DFT results

Task: estimate the r2SCAN+rVV10 result for Ni$_3$Sn$_4$ (C2/m) (uniaxial strain ∥ [100]: -3.6%, transverse dimensions constant) (remark: doubtful: the average over energy may be far from the value at the Fermi level itself, and can even change the other way).
Answer: density of states N(E) averaged over approximately E$_F$ ± 0.2 eV 0.376 states/eV per atom

Q: What does PET-OMat-S (machine-learned potential) give for the Ba-Al-Bi compound Ba₂AlBi₅ (I4mm)?
A: The stiffness matrix element C44 is 15.46 GPa, the Voigt-Reuss-Hill Poisson ratio ν$_{VRH}$ is 0.310, the polycrystalline P-wave velocity is 2.561 km/s, the polycrystalline transverse sound velocity is 1.345 km/s and the θ$_D$ from elastic constants is 137.3 K.

Q: What does DFT (PBEsol) give for WGa$_8$ (I4/mmm) (remark: doubtful: the cell is unstable against strain in DFT)?
A: The stiffness matrix element C11 is 49.12 GPa, the stiffness matrix element C12 is 127.5 GPa, the stiffness matrix element C13 is 67.97 GPa, the stiffness matrix element C33 is 139.3 GPa and the stiffness matrix element C44 is -71.51 GPa.

Task: estimate the DFT (PBEsol) result for CoPd$_4$In$_3$ (P2/m) (+1.6% biaxial strain parallel to (001)).
Answer: volume 16 Å^3/atom

Q: What does DFT (PBEsol) give for Pt$_5$Rh$_3$ (R$\bar{3}$m) (remark: doubtful)?
A: The density of states N(E) averaged over approximately E$_F$ ± 0.2 eV is 1.819 states/eV per atom.

Task: estimate the PET-OMat-S (machine-learned potential) result for Y$_2$IrCo (P4/mmm).
Answer: VRH shear modulus G 45.19 GPa, aggregate Young's modulus Y (VRH) 119.0 GPa, stiffness matrix element C11 167.0 GPa, stiffness matrix element C12 79.22 GPa, stiffness matrix element C13 76.35 GPa and stiffness matrix element C33 175.3 GPa

Task: estimate the rigid-ion Morse (force field) result for α-strontium metasilicate (under uniaxial strain of +2.4% in the [010] direction).
Answer: ΔE vs. the undeformed cell 1.237 meV/atom and longitudinal stress in uniaxial tension (+) or compression (−) 1.072 GPa

Task: estimate the DFT (PBEsol) result for ordered Ta$_{0.25}$Nb$_{0.75}$N (C2/c).
Answer: volume 10 Å^3/atom

Q: What does PET-OMat-S (machine-learned potential) give for La$_2$RuFeSi$_4$ (Amm2)?
A: The volume is 19 Å^3/atom.

Q: What does r2SCAN meta-GGA give for Ag$_3$Au$_3$O$_4$ (R$\bar{3}$m) (under uniaxial strain of +3.6% in the [0001] direction)?
A: The strain averaged over the two transverse directions is -0.908 %.

Q: What does GW (G0W0 from PBE) give for C$_{14}$H$_{14}$N$_4$O$_6$ (P$\bar{1}$) (at p = 3 GPa)?
A: The calculated band gap E$_g$ is 4.2 eV.

Task: estimate the DFT-LDA result for HfTa2C (Cmmm) (+3% uniaxial strain along [100]).
Answer: density of states N(E) averaged over approximately E$_F$ ± 0.2 eV 0.543 states/eV per atom and mean Fermi speed 3.968 10⁵ m/s